Calculated properties

With r²SCAN, we obtain for K<sub>2</sub>SrBr<sub>4</sub> (Pbam, No. 55) a formation energy of -2.18 eV per atom. With r²SCAN, we obtain for a (0 1 1)-oriented surface of LiY<sub>2</sub>SbO<sub>6</sub> (P2<sub>1</sub>/c, No. 14) (alternative termination) a γ<sub>surf</sub> of 1.17 J/m2. Calculations on ordered LiTa<sub>0.25</sub>Nb<sub>0.75</sub>O<sub>3</sub> (R3, No. 146) with r²SCAN yield a compression modulus of 121 GPa. Calculations on sodium bismuth sulfide (NaBiS<sub>2</sub>) (P4<sub>1</sub>2<sub>1</sub>2, No. 92) with r2SCAN+rVV10 yield a net magnetic moment μ of 0.00 μB per atom. Calculations on CaMgAlPN<sub>4</sub> (Pc, No. 7) with r²SCAN yield a clamped-ion permittivity ε<sub>∞</sub> computed with the r2SCAN functional of 4.28. Calculations on a (10-12)-oriented surface of Ba<sub>3</sub>Ti<sub>14</sub>N<sub>21</sub> (P3, No. 143) with r²SCAN yield a γ<sub>surf</sub> of 1.13 J/m2. Calculations on lithium bicarbonate (LiHCO<sub>3</sub>) (P2<sub>1</sub>/c, No. 14) with r2SCAN+rVV10 yield a cell volume per atom of 8.1 A^3/atom. Calculations on a hydrogen interstitial (H<sub>i</sub>) in luzonite Ga<sub>0.75</sub>Al<sub>0.25</sub>As (P-43m, No. 215) with the study of a defect (r2SCAN+rVV10, against HSE06's band edges) yield a ΔH<sub>f</sub> of the defect at E<sub>F</sub> = E<sub>VBM</sub> + E<sub>g</sub>/2 in its most favorable growth limit of 2.16 eV. With r²SCAN, we obtain for ordered AlAs<sub>0.75</sub>P<sub>0.25</sub> (I-42m, No. 121) a formation energy of -0.65 eV per atom. Calculations on rutile chromium dioxide (P4<sub>2</sub>/mnm, No. 136) with PBEsol yield a maximum magnetic moment on an individual atom of 1.70 Bohr magnetons, a net magnetization of 0.84 T, an unsigned degree of spin polarisation at E<sub>F</sub> of 100 % and an energy change from FM to the most stable non-FM ordering of 23 meV per magnetic atom. When it is measured, the saturation magnetisation is 0.647 T (rutile, 293 K). Calculations on an isolated As impurity in FeSi-type cobalt monosilicide with r²SCAN yield an arsenic heat of solution of 0.64 eV, an arsenic solution energy E<sub>sol</sub> at saturation of 1.05 eV, a ΔV<sub>rel</sub>(As) of 3.1 Å^3 and a change in heat of solution ΔH<sub>sol</sub> on going from the elemental reference to saturation of 0.42 eV. Calculations on interstitial H in La3Co (Pnma) with r²SCAN yield a H binding energy (one added atom) of 0.91 eV, a volume change on inserting one H atom of 1.7 Å^3 and a Δμ<sub>tot</sub> of the cell upon incorporation of a single H atom of 0.55 Bohr magnetons. With r²SCAN, we obtain for Ti<sub>3</sub>Ta<sub>3</sub>C<sub>5</sub> (Cm, No. 8) a net magnetic moment μ of 0.00 μB per atom. Calculations on MgSc<sub>2</sub>O<sub>4</sub> (Fd-3m, No. 227) with G0W0@r2SCAN yield a calculated QP gap at the G0W0 level of 6.81 eV. With r2SCAN+rVV10, we obtain for weberite-type La<sub>3</sub>TaO<sub>7</sub> (Cmcm, No. 63) an electron effective mass m* of 1.87 m₀. With r²SCAN, we obtain for Y2HfN2Se2 (I41/acd) a calculated band gap of 1.75 eV.